DFT results

monoclinic zirconium(IV) oxide, nickel replacing zirconium (Ni_Zr), energetically preferred configuration in each charge state | DD-r2SCAN (remark: the supercell may bias an open shell's anisotropy; not checked against measurements) | slope of the formation energy with tensile biaxial strain in the (001) plane (charge -2, Fermi level at the valence band top) -30 meV/% | slope of the formation energy with tensile strain under uniaxial stress along [100] (charge -2, Fermi level at the valence band top) -90 meV/%
rock-salt magnesium monoxide, mercury replacing magnesium (Hg_Mg), energetically preferred configuration in each charge state | r2SCAN meta-GGA (remark: the supercell may bias an open shell's anisotropy; not checked against measurements) | slope of the formation energy with tensile biaxial strain in the (001) plane (charge +2, Fermi level at the valence band top) -173 meV/% | slope of the formation energy with tensile strain under uniaxial stress along [110] (charge +2, Fermi level at the valence band top) -82 meV/%
ferroelectric orthorhombic hafnium(IV) oxide, carbon replacing oxygen (C_O), energetically preferred configuration in each charge state | DD-r2SCAN (remark: the supercell may bias an open shell's anisotropy; not checked against measurements) | slope of the formation energy with tensile biaxial strain in the (001) plane (charge +1, Fermi level at the valence band top) -304 meV/% | slope of the formation energy with tensile strain under uniaxial stress along [100] (charge +1, Fermi level at the valence band top) -144 meV/%
alpha-quartz silicon(IV) oxide, vanadium replacing silicon, energetically preferred configuration in each charge state | DD-r2SCAN (remark: the supercell may bias an open shell's anisotropy; not checked against measurements) | slope of the formation energy with tensile biaxial strain in the (001) plane (charge -1, Fermi level at the valence band top) -75 meV/% | slope of the formation energy with tensile strain under uniaxial stress along [100] (charge -1, Fermi level at the valence band top, minimum over orientations) -49 meV/% | slope of the formation energy with tensile strain under uniaxial stress along [100] (charge -1, Fermi level at the valence band top, maximum over orientations) 2 meV/%
cubic Y2O3 (Ia-3), Mn on Y's site, in its lowest form at each charge | DD-r2SCAN (remark: the supercell may bias an open shell's anisotropy; not checked against measurements) | slope of the formation energy with tensile biaxial strain in the (001) plane (charge 0, minimum over orientations) 57 meV/% | slope of the formation energy with tensile biaxial strain in the (001) plane (charge 0, maximum over orientations) 149 meV/% | slope of the formation energy with tensile strain under uniaxial stress along [110] (charge 0, minimum over orientations) 10 meV/% | slope of the formation energy with tensile strain under uniaxial stress along [110] (charge 0, maximum over orientations) 111 meV/%
zircon (ZrSiO4), hydrogen interstitial neighboring an oxygen vacancy (H_i–V_O), energetically preferred configuration in each charge state | HSE06 hybrid DFT (remark: the supercell may bias an open shell's anisotropy; not checked against measurements) | slope of the formation energy with tensile biaxial strain in the (001) plane (charge -2, Fermi level at the valence band top) 15 meV/% | slope of the formation energy with tensile strain under uniaxial stress along [100] (charge -2, Fermi level at the valence band top, minimum over orientations) -32 meV/% | slope of the formation energy with tensile strain under uniaxial stress along [100] (charge -2, Fermi level at the valence band top, maximum over orientations) 46 meV/%
anatase (titanium(IV) oxide), iron replacing titanium (Fe_Ti), energetically preferred configuration in each charge state | r2SCAN meta-GGA (remark: the supercell may bias an open shell's anisotropy; not checked against measurements) | slope of the formation energy with tensile biaxial strain in the (001) plane (charge -2, Fermi level at the valence band top) -172 meV/% | slope of the formation energy with tensile strain under uniaxial stress along [100] (charge -2, Fermi level at the valence band top) -70 meV/%
beta-trisilicon tetranitride (P63/m), magnesium replacing silicon (Mg_Si), energetically preferred configuration in each charge state | HSE06 hybrid DFT (remark: the supercell may bias an open shell's anisotropy; not checked against measurements) | slope of the formation energy with tensile biaxial strain in the (001) plane (charge 0) -270 meV/% | slope of the formation energy with tensile strain under uniaxial stress along [100] (charge 0, minimum over orientations) -161 meV/% | slope of the formation energy with tensile strain under uniaxial stress along [100] (charge 0, maximum over orientations) -12 meV/%
bixbyite In2O3 (Ia-3), N on O's site, in its lowest form at each charge | r2SCAN meta-GGA (remark: the supercell may bias an open shell's anisotropy; not checked against measurements) | slope of the formation energy with tensile biaxial strain in the (001) plane (charge 0, minimum over orientations) -45 meV/% | slope of the formation energy with tensile biaxial strain in the (001) plane (charge 0, maximum over orientations) -3 meV/% | slope of the formation energy with tensile strain under uniaxial stress along [110] (charge 0, minimum over orientations) -28 meV/% | slope of the formation energy with tensile strain under uniaxial stress along [110] (charge 0, maximum over orientations) 2 meV/%
InGaZnO4 (P2/m), Si on Ga's site next to a vacancy of In, with its cations ordered, in its lowest form at each charge | DD-r2SCAN (remark: the supercell may bias an open shell's anisotropy; not checked against measurements) | slope of the formation energy with tensile biaxial strain in the (001) plane (charge -1, Fermi level at the valence band top) 145 meV/% | slope of the formation energy with tensile strain under uniaxial stress along [100] (charge -1, Fermi level at the valence band top) 46 meV/%
rutile tin(IV) oxide, nitrogen replacing oxygen neighboring nitrogen replacing oxygen (N_O–N_O), energetically preferred configuration in each charge state | HSE06 hybrid DFT (remark: the supercell may bias an open shell's anisotropy; not checked against measurements) | slope of the formation energy with tensile biaxial strain in the (001) plane (charge 0) -95 meV/% | slope of the formation energy with tensile strain under uniaxial stress along [100] (charge 0, minimum over orientations) -23 meV/% | slope of the formation energy with tensile strain under uniaxial stress along [100] (charge 0, maximum over orientations) -17 meV/%
ordered Hf0.5Zr0.5O2 (Pc), carbon replacing oxygen neighboring aluminum replacing zirconium (C_O–Al_Zr), ordered phase of the alloy, minimum-energy defect configuration at each q | DD-r2SCAN (remark: the supercell may bias an open shell's anisotropy; not checked against measurements) | slope of the formation energy with tensile biaxial strain in the (001) plane (charge 0) 13 meV/% | slope of the formation energy with tensile strain under uniaxial stress along [100] (charge 0) 35 meV/%